Simulation summary

cubic Fe$_{13}$Si$_{3}$ [Pm$\bar{3}$m, No. 221], neutral vacant Si site (Va$_{\mathrm{Si}}$), 32-atom simulation cell | LDA | density of states within about 0.4 eV of the Fermi energy 1.111 states/eV per atom | near-E$_{F}$ spin polarization 10.76 % | total spin magnetic moment of the cell 46.83 μB | largest local magnetic moment (spin contribution) 2.243 μB
tetragonal Y$_{5}$Ru$_{4}$Ga [P4/mmm, No. 123], neutral vacant Y site (Va$_{\mathrm{Y}}$) (14-fold site), 40-atom simulation cell | HSE06 (remark: doubtful: a label or description may not fit the structure that was computed) | density of states within about 0.4 eV of the Fermi energy 0.488 states/eV per atom